[optB88-vdW//rev-vdW-DF2] overall reaction MoI₄(g) + 4 BH₃(g) → Mo(s) + 4 BH₂I(g) + 2 H₂(g) (remark: this method missed its lab check, putting depositions too far uphill): ΔE_el for the reaction = -1.52 eV, thermodynamic driving force as ΔG of reaction at 200 °C, each gas at 1 bar = -2.18 eV, thermodynamic driving force as ΔG of reaction at 300 °C, each gas at 1 bar = -2.29 eV, thermodynamic driving force as ΔG of reaction at 400 °C, each gas at 1 bar = -2.40 eV
[RPBE//rev-vdW-DF2] the reaction Ir(CH2CHCHCH2)Cp(g) + CH3OH(g) → Ir(s) + 9/2 C2H2(g) + CO(g) + 3 H2(g) (remark: this method missed its lab check, putting depositions too far uphill): ΔE_el for the reaction = 9.63 eV, thermodynamic driving force as ΔG of reaction at 200 °C, each gas at 1 bar = 3.95 eV, thermodynamic driving force as ΔG of reaction at 300 °C, each gas at 1 bar = 2.98 eV, thermodynamic driving force as ΔG of reaction at 400 °C, each gas at 1 bar = 1.99 eV